anatase TiO2 co-doped with 1 Pb on Ti and 2 F on O sites per 16 formula units, energetically most favorable arrangement found, stress-free cell (P-4m2) | DD-PBE0 on r2SCAN+rVV10 geometries (remark: not checked against measurements) | calculated band gap 2.99 eV
Hf0.5Zr0.5O2:Sc,P (9.38 and 9.38 cat%, respectively) in the monoclinic P21/c phase, zero external stress, random alloy modelled by one Hf13Zr13Sc3P3O64 SQS | r2SCAN+rVV10 (remark: not checked against measurements) | calculated band gap (counting any defect levels) 4.00 eV
AbbA BccB-stacked parallel GaSe bilayer, compressive normal stress of 1 GPa across the layers, letters run bottom to top, capital letters denote anions | optB86b-vdW (remark: not checked against measurements) | calculated band gap 1.38 eV
Sr/Mo co-substituted Pca2₁ ZrO2 (Sr on 6.25% of cation sites, Mo on 6.25% of cation sites), σ = 0, one Zr28Sr2Mo2O64 SQS supercell, coherent polarization reversal with polar/spacer layer exchange | HSE06 on r2SCAN+rVV10 geometries | calculated band gap (at the transition state) 3.33 eV
antipolar orthorhombic Pbca Hf0.5Zr0.5O2 with cation fractions of 6.25% aluminum and 3.12% tungsten, zero external stress, random alloy modelled by one Zr15Hf14Al2WO64 SQS | DFT (PBEsol) (remark: not checked against measurements) | calculated band gap (counting any defect levels) 2.65 eV
layered hexagonal (held flat) ZnO with Li on 8.33% of the cation sites and B on 8.33% of the cation sites, stress-free, one quasi-random Zn40Li4B4O48 cell | DFT-LDA (remark: the same calculation in HSE06 missed its lab check) | calculated band gap (counting any defect levels) 1.08 eV
charge-compensated Y-doped tetragonal HfO2 (P42/nmc) with Y on 12.5% of cation sites and vacancies on 3.12% of O sites, film constrained in plane to the (001) net of the polar phase, biaxially strained by +2%, own lowest-energy orientation, alloy modeled by one Hf28Y4O62 SQS | DFT (PBEsol) (remark: not checked against measurements; the tetragonal cell is distorted, and is tetragonal only on average) | calculated band gap (counting any defect levels) 4.17 eV
ZnO (wurtzite), Li content 8.33% and Y content 8.33% of cation sites, zero stress, single Zn40Li4Y4O48 SQS, homogeneous polarization switching via the nonpolar h-BN-like phase | HSE06 on r2SCAN+rVV10 geometries | calculated band gap (at the transition state) 2.64 eV
Al/V co-substituted Pca2₁ HfO2 (Al on 6.25% of cation sites, V on 6.25% of cation sites), σ = 0, one Hf28Al2V2O64 SQS supercell, coherent polarization reversal with polar/spacer layer exchange | HSE06 on r2SCAN+rVV10 geometries | calculated band gap (at the transition state) 3.43 eV
AlN in the flat-layer P6_3/mmc-type hexagonal structure (planarity imposed), with Li on 8.33% and P on 8.33% of cation sites, zero external stress, random alloy modelled by one Al40Li4P4N48 SQS | HSE06 on r2SCAN+rVV10 geometries (remark: this method missed its lab check) | calculated band gap (counting any defect levels) 3.08 eV
ZrO2 (polar orthorhombic Pca2₁) doped with La on 6.25% of the cation sublattice and charge-balanced by vacancies on 1.56% of O sites, film constrained in plane to the (001) net of the polar phase, biaxially strained by +3%, own lowest-energy orientation, alloy modeled by one Zr30La2O63 SQS | r2SCAN+rVV10 (remark: not checked against measurements) | calculated band gap (counting any defect levels) 3.89 eV
monoclinic (P21/c) ZrO2, clamped to the polar phase's (101) plane at -3% biaxial strain, in its own lowest orientation | DFT-LDA (remark: not checked against measurements; the monoclinic phase is strongly distorted) | calculated band gap 4.05 eV
ZrO2 (polar orthorhombic Pca2₁) doped with Lu on 6.25% of the cation sublattice and charge-balanced by vacancies on 1.56% of O sites, (001) epitaxial film, biaxial strain of 0%, alloy modelled by one Zr30Lu2O63 SQS, spatially uniform switching by oxygen transit through the metal planes, via Pbcm | HSE06 on r2SCAN+rVV10 geometries | calculated band gap (at the transition state) 4.57 eV
sphalerite-structure ZnS:Mg (33.3 at.% of cations), zero external stress, random alloy modelled by one Zn32Mg16S48 SQS | r2SCAN+rVV10 (remark: the same calculation in HSE06 missed its lab check) | calculated band gap (counting any defect levels) 3.08 eV
NaCl-type Zn0.67Mg0.33O with Sc on 8.33% of cation sites, compensated by 4.17% cation-site vacancies, zero external stress, random alloy modelled by one Zn26Mg16Sc4O48 SQS | HSE06 on r2SCAN+rVV10 geometries (remark: this method missed its lab check) | calculated band gap (counting any defect levels) 3.83 eV
polar orthorhombic (Pca21) HfO2 with In on 6.25% of the cation sites and compensating vacancies on 1.56% of the O sites, clamped to the polar phase's (001) plane at -2% biaxial strain, in its own lowest orientation, one quasi-random Hf30In2O63 cell | HSE06 on r2SCAN+rVV10 geometries (remark: not checked against measurements) | calculated band gap (counting any defect levels) 5.08 eV